{"formula": "amorphous InGaZnO4", "case": "O atom (bonded to 1 In and 2 Ga; 2.96 Å from the defect) at an O vacancy holding two H (charge +2; as one H on metal and a hydroxyl; the missing O was bonded to 2 In and 1 Ga; nearest metals Ga at 1.8 Å, In at 2.1 Å, In at 3.0 Å, Ga at 3.7 Å and Ga at 3.7 Å)", "xc": "r2SCAN meta-GGA", "remark": "such values missed their lab check; a learned potential made the glass", "C_Q(¹⁷O) [MHz]": 5.18, "asymmetry parameter of the nuclear quadrupole interaction": 0.52}